Computed values

hexagonal Ba-Pt-Au-Ga compound BaPt<sub>3</sub>AuGa [P-6m2] / r2SCAN / Ba-5d N(E<sub>F</sub>) per eV per Ba atom: 0.23 / Pt-5d N(E<sub>F</sub>) per eV per Pt atom: 0.24 / Au-5d N(E<sub>F</sub>) per eV per Au atom: 0.076 / Ga-4s N(E<sub>F</sub>) per eV per Ga atom: 0.044 / Ga-4p N(E<sub>F</sub>) per eV per Ga atom: 0.35
CaNi2Al3 [P6/mmm] / r2SCAN / Ca-3d N(E<sub>F</sub>) per eV per Ca atom: 0.39 / Ni-3d N(E<sub>F</sub>) per eV per Ni atom: 0.37 / Al-3p N(E<sub>F</sub>) per eV per Al atom: 0.34
cubic Pd-Al compound Pd<sub>3</sub>Al<sub>7</sub> [Im-3m] / r2SCAN / Pd-4d N(E<sub>F</sub>) per eV per Pd atom: 0.089 / Al-3p N(E<sub>F</sub>) per eV per Al atom: 0.21
tetragonal Y-Mg-Ir-Ga compound Y<sub>2</sub>MgIr<sub>4</sub>Ga<sub>3</sub> [P-4m2] / r2SCAN / Y-4d N(E<sub>F</sub>) per eV per Y atom: 0.49 / Ir-5d N(E<sub>F</sub>) per eV per Ir atom: 0.36 / Ga-4s N(E<sub>F</sub>) per eV per Ga atom: 0.057 / Ga-4p N(E<sub>F</sub>) per eV per Ga atom: 0.37
hexagonal Ti-Zn-Sn compound Ti<sub>6</sub>ZnSn [P-6m2] / r2SCAN / Ti-3d N(E<sub>F</sub>) per eV per Ti atom: 0.51 / Zn-3d N(E<sub>F</sub>) per eV per Zn atom: 0.013 / Sn-5s N(E<sub>F</sub>) per eV per Sn atom: 0.004 / Sn-5p N(E<sub>F</sub>) per eV per Sn atom: 0.057
cubic Li-Lu-Pt-Pb compound LiLuPtPb [F-43m] / r2SCAN / Lu-5d N(E<sub>F</sub>) per eV per Lu atom: 0.014 / Lu-4f N(E<sub>F</sub>) per eV per Lu atom: 0.00 / Pt-5d N(E<sub>F</sub>) per eV per Pt atom: 0.00 / Pb-6s N(E<sub>F</sub>) per eV per Pb atom: 0.00 / Pb-6p N(E<sub>F</sub>) per eV per Pb atom: 0.002
hexagonal yttrium iron boride Y<sub>2</sub>Fe<sub>7</sub>B<sub>3</sub> [P6/mmm] / r2SCAN / Y-4d N(E<sub>F</sub>) per eV per Y atom: 0.21 / Fe-3d N(E<sub>F</sub>) per eV per Fe atom: 0.29 / B-2p N(E<sub>F</sub>) per eV per B atom: 0.11
Sr6IrAu2 [Pnnm] / r2SCAN / Sr-4d N(E<sub>F</sub>) per eV per Sr atom: 0.47 / Ir-5d N(E<sub>F</sub>) per eV per Ir atom: 0.12 / Au-5d N(E<sub>F</sub>) per eV per Au atom: 0.017